Calculated properties

Compound & Symmetry & System & Method & Result \\
\hline
germanium selenide & Cmc2_1 & on the lattice of SiSe & r²SCAN+rVV10 & nearest-neighbor distance averaged over all atoms 2.362 angstrom; mean Ge-site bond distance (CN = 4) 2.402 angstrom \\
Pb3MgSe2Te2 & R3m & +2% biaxial strain in the (10-10) plane, other dimensions held & r²SCAN & nearest-neighbor distance averaged over all atoms 3.024 angstrom; d_min(Se–first shell) 2.788 angstrom; longest center-to-vertex distance in the Se coordination polyhedron 3.303 angstrom \\
silica & P6_322 & +2.4% uniaxial strain along [0001], other dimensions held & HSE06 & nearest-neighbor distance averaged over all atoms 1.613 angstrom; d_min(O–first shell) 1.612 angstrom; longest center-to-vertex distance in the O coordination polyhedron 1.621 angstrom \\
YSc2GaN4 & Pmmm & on the lattice of YSc2InN4 & HSE06 & nearest-neighbor distance averaged over all atoms 2.261 angstrom; mean Ga-site bond distance (CN = 6) 2.257 angstrom \\
Sr2ZnSi3 & Cm & on the lattice of Sr2ZnAl3 & GGA-PBEsol & nearest-neighbor distance averaged over all atoms 2.784 angstrom; average distance from the Si site to its first coordination shell 2.985 angstrom \\
MgSc2GeO6 & R-3 & on the lattice of MgY2GeO6 & GGA-PBEsol & nearest-neighbor distance averaged over all atoms 1.968 angstrom; mean Sc-site bond distance (CN = 3) 2.081 angstrom \\
Ba2ZnF6 & P-3m1 & +1.5% uniaxial strain along [0001], other dimensions held & r²SCAN & nearest-neighbor distance averaged over all atoms 2.199 angstrom; d_min(Ba–first shell) 2.789 angstrom; longest center-to-vertex distance in the Ba coordination polyhedron 2.899 angstrom \\
ε1-copper germanide & Pmmn & +3% biaxial strain in the (010) plane, other dimensions held & r²SCAN & nearest-neighbor distance averaged over all atoms 2.612 angstrom; d_min(Ge–first shell) 2.621 angstrom; longest center-to-vertex distance in the Ge coordination polyhedron 2.730 angstrom \\
GaAl4As4Sb & Imm2 & on the lattice of InAl4As4Sb & r²SCAN & nearest-neighbor distance averaged over all atoms 2.524 angstrom; mean Ga-site bond distance (CN = 4) 2.515 angstrom \\
AgGaO2 & I-42d & +2.4% uniaxial strain along [110], other dimensions held & HSE06 & nearest-neighbor distance averaged over all atoms 1.989 angstrom; d_min(Ga–first shell) 1.853 angstrom; longest center-to-vertex distance in the Ga coordination polyhedron 1.855 angstrom \\
chalcopyrite cadmium tin phosphide & I-42d & +1.5% shear strain between [110] and [001] & HSE06 & nearest-neighbor distance averaged over all atoms 2.530 angstrom; d_min(Sn–first shell) 2.513 angstrom; longest center-to-vertex distance in the Sn coordination polyhedron 2.524 angstrom \\
NbAl & P2_13 & on the lattice of NbSn & r²SCAN & nearest-neighbor distance averaged over all atoms 2.828 angstrom; mean Al-site bond distance (CN = 13) 3.125 angstrom \\
Ba2BiSbO6 & C2/m & +3% uniaxial strain along [100], other dimensions held & r²SCAN & nearest-neighbor distance averaged over all atoms 2.193 angstrom; d_min(O–first shell) 2.009 angstrom; longest center-to-vertex distance in the O coordination polyhedron 2.025 angstrom \\
tantalum pentoxide & Cmmm & +1.5% shear strain between [001] and [100] & r²SCAN & nearest-neighbor distance averaged over all atoms 1.933 angstrom; d_min(O–first shell) 1.899 angstrom; longest center-to-vertex distance in the O coordination polyhedron 2.205 angstrom \\
SrAgAsO4 & Cmcm & on the lattice of CaAgAsO4 & r²SCAN & nearest-neighbor distance averaged over all atoms 1.859 angstrom; mean Sr-site bond distance (CN = 6) 2.404 angstrom \\
Hg2Cd4S3Se3 & P3m1 & on the lattice of Hg2Zn4S3Se3 & HSE06 & nearest-neighbor distance averaged over all atoms 2.461 angstrom; mean Cd-site bond distance (CN = 4) 2.484 angstrom \\
Ta2Mo3 & I4/mmm & on the lattice of W2Mo3 & r²SCAN & nearest-neighbor distance averaged over all atoms 2.708 angstrom; mean Ta-site bond distance (CN = 8) 2.749 angstrom \\
strontium selenide & P6_3/mmc & on the lattice of SrTe & r²SCAN & nearest-neighbor distance averaged over all atoms 3.372 angstrom; mean Se-site bond distance (CN = 6) 3.372 angstrom \\
monteponite (cadmium oxide) & - & on the lattice of CaO & r²SCAN & nearest-neighbor distance averaged over all atoms 2.397 angstrom; mean Cd-site bond distance (CN = 6) 2.397 angstrom \\
V4SiSnC2 & P-6m2 & on the lattice of V4GaSnC2 & r²SCAN & nearest-neighbor distance averaged over all atoms 2.217 angstrom; mean Si-site bond distance (CN = 12) 2.791 angstrom \\
silver aluminum telluride & R-3m & on the lattice of InAlTe2 & GGA-PBEsol & nearest-neighbor distance averaged over all atoms 2.965 angstrom; mean Ag-site bond distance (CN = 6) 3.137 angstrom \\
Ga4AlP4Sb & Imm2 & -3% biaxial strain in the (001) plane, other dimensions held & HSE06 & nearest-neighbor distance averaged over all atoms 2.347 angstrom; d_min(P–first shell) 2.319 angstrom; longest center-to-vertex distance in the P coordination polyhedron 2.346 angstrom \\
Mo2TiS5Se & Cm & on the lattice of Hf2TiS5Se & r²SCAN+rVV10 & nearest-neighbor distance averaged over all atoms 2.419 angstrom; mean Mo-site bond distance (CN = 6) 2.512 angstrom \\
CdCu2SiS4 & Pmn21 & on the lattice of MnCu2SiS4 & HSE06 & nearest-neighbor distance averaged over all atoms 2.217 angstrom; mean Cd-site bond distance (CN = 4) 2.526 angstrom \\